Computed values

r2SCAN+U predicts that Sr3GdCoO6 [R-3c] has a magnetisation of 0.53 T.
r2SCAN meta-GGA gives Ta4Co2N [Fd-3m] a magnetisation of 0.36 T and a spin polarisation at Fermi level of -59 %.